Simulation summary

At the r²SCAN ΔSCF level, a Ti atom (bonded to 2 N at 2.07 to 2.08 Å, 3 O at 2.11 to 2.58 Å and 1 Cl at 2.35 Å; bonded to the added Cl; in the electrode's outer plane that the polarization points towards) at Cl on N's site (0.9 Å into the electrode from the electrode's outer plane that the polarization points towards) in a stack of o-phase Hf0.5Zr0.5O2 MIM stack (TiN(111) electrodes, O excess of 5.6 atoms nm⁻²) (remark: atoms' shifts narrowly missed their lab check; one small model of the interface; the oxide has a head-to-head domain wall) shows a core-level Ti 2p binding-energy shift (relative to the same atom without the defect) of -0.59 eV.

At the PBEsol ΔSCF on r²SCAN geometries level, a Ti atom (bonded to 1 C at 1.95 Å and 5 N at 2.08 to 2.21 Å; bonded to the added C; in the electrode's outer plane) at interstitial C (2.1 Å into the monoclinic HfO2(010) from the electrode's outer plane) in a stack of m-phase HfO2(010) film between TiN(001) contacts (remark: atoms' shifts narrowly missed their lab check; one small model of the interface; the stack has a lower, rebuilt form; includes a wider rearrangement of the stack; atoms move off their sites) shows a core-level Ti 2p binding-energy shift (relative to the same atom without the defect) of 0.23 eV, an initial-state part of the Ti 2p shift (relative to the same atom without the defect) of -0.10 eV and a final-state (screening) part of the Ti 2p shift (relative to the same atom without the defect) of 0.33 eV.